Computed values

[r²SCAN+rVV10] silanol-terminated SiO2 (α-cristobalite, (101) face) with 4.9 single ≡Si–OH sites per nm², surface O atom (bonded to Si, and to Si of the adsorbate; level with the adsorbate-free surface's top heavy atom) beside the adsorbed product of the step O-SiMe2(NMe2)* + H2O2 → O-SiMe2(OOH)* + HNMe2 (earlier: SiMe2(NMe2)2 binds at O-H and loses NMe2 as HNMe2), θ = 0.61 nm⁻² (remark: the product may have lower forms): interatomic distance between bonded O and Si atoms = 1.60 Å, surface–adsorbate O–Si bond length = 1.63 Å